Computed values

LaZn2 (Imma), biaxial ε∥ = -0.8%, (001) plane
functional: PET-OMAD-S (machine-learned potential)
remark: doubtful: it relaxed to a cell whose proportions differ from the given one's by over 8%
strain energy: 0.940 meV atom⁻¹
half-trace of the in-plane stress tensor (compression negative): -0.944 GPa